{"compound": "V6Mn4CoPd", "space_group": "I4/mmm", "method": "PBEsol+DMFT", "max. long-lived d moment (PM state) [μB]": 0.660, "largest equal-time local magnetic moment of any d shell [μB]": 1.908, "mass enhancement m*/m": 1.615}
{"compound": "cubic PdAg₇", "space_group": "Fm-3m", "method": "PBEsol+DMFT", "max. long-lived d moment (PM state) [μB]": 0.003, "largest equal-time local magnetic moment of any d shell [μB]": 0.536, "mass enhancement m*/m": 1.002}
{"compound": "TiGaB", "space_group": "P-6m2", "system": "-1% biaxial strain in the (0001) plane", "method": "PBEsol+DMFT", "max. long-lived d moment (PM state) [μB]": 0.000, "largest equal-time local magnetic moment of any d shell [μB]": 1.607, "mass enhancement m*/m": 1.130}
{"compound": "NbAs2", "space_group": "C2/m", "method": "PBEsol+DMFT", "max. long-lived d moment (PM state) [μB]": 0.032, "largest equal-time local magnetic moment of any d shell [μB]": 1.711, "mass enhancement m*/m": 1.060}
{"compound": "trigonal ScMoSnN", "space_group": "P-3m1", "method": "PBEsol+DMFT", "max. long-lived d moment (PM state) [μB]": 0.138, "largest equal-time local magnetic moment of any d shell [μB]": 1.762, "mass enhancement m*/m": 1.088}
{"compound": "tetragonal MoFe₂Ni", "space_group": "P4/mmm", "system": "2.5 GPa", "method": "PBEsol+DMFT", "max. long-lived d moment (PM state) [μB]": 0.771, "largest equal-time local magnetic moment of any d shell [μB]": 1.957, "mass enhancement m*/m": 2.038}
{"compound": "monoclinic Ni₂BiPO₇", "space_group": "Cm", "system": "with the lattice vectors of Ni₂VPO₇", "method": "PBEsol+DMFT", "max. long-lived d moment (PM state) [μB]": 1.880, "largest equal-time local magnetic moment of any d shell [μB]": 1.916}
{"compound": "tetragonal TaIrAuNi", "space_group": "I-4m2", "method": "PBEsol+DMFT", "max. long-lived d moment (PM state) [μB]": 0.078, "largest equal-time local magnetic moment of any d shell [μB]": 1.015, "mass enhancement m*/m": 1.193}
{"compound": "tetragonal MgTiZn", "space_group": "P4/nmm", "method": "PBEsol+DMFT", "max. long-lived d moment (PM state) [μB]": 0.235, "largest equal-time local magnetic moment of any d shell [μB]": 1.723, "mass enhancement m*/m": 1.192}
{"compound": "hexagonal TiAgZn", "space_group": "P-6m2", "system": "with the lattice vectors of HfAgZn", "method": "PBEsol+DMFT", "max. long-lived d moment (PM state) [μB]": 0.521, "largest equal-time local magnetic moment of any d shell [μB]": 1.812, "mass enhancement m*/m": 1.407}
{"compound": "tetragonal HfTaMn₂", "space_group": "P4/mmm", "method": "PBEsol+DMFT", "max. long-lived d moment (PM state) [μB]": 0.278, "largest equal-time local magnetic moment of any d shell [μB]": 1.842, "mass enhancement m*/m": 1.343}
{"compound": "HfVW2", "space_group": "Cmmm", "method": "PBEsol+DMFT", "max. long-lived d moment (PM state) [μB]": 0.202, "largest equal-time local magnetic moment of any d shell [μB]": 1.819, "mass enhancement m*/m": 1.083}
{"compound": "hexagonal Mo₂Ir", "space_group": "P-6m2", "method": "PBEsol+DMFT", "max. long-lived d moment (PM state) [μB]": 0.096, "largest equal-time local magnetic moment of any d shell [μB]": 1.776, "mass enhancement m*/m": 1.098}
{"compound": "hexagonal TiMoS₂Se₂", "space_group": "P-6m2", "method": "PBEsol+DMFT", "max. long-lived d moment (PM state) [μB]": 0.082, "largest equal-time local magnetic moment of any d shell [μB]": 1.460, "mass enhancement m*/m": 1.089}
{"compound": "hexagonal TaNiP", "space_group": "P-6m2", "system": "with the lattice vectors of HfNiP", "method": "PBEsol+DMFT", "max. long-lived d moment (PM state) [μB]": 0.000, "largest equal-time local magnetic moment of any d shell [μB]": 0.992, "mass enhancement m*/m": 1.062}
{"compound": "trigonal RbMoTeO₆", "space_group": "P312", "system": "uniaxial strain ∥ [0001]: +0.5%", "method": "PBEsol+DMFT", "max. long-lived d moment (PM state) [μB]": 0.368, "largest equal-time local magnetic moment of any d shell [μB]": 1.594, "mass enhancement m*/m": 1.578}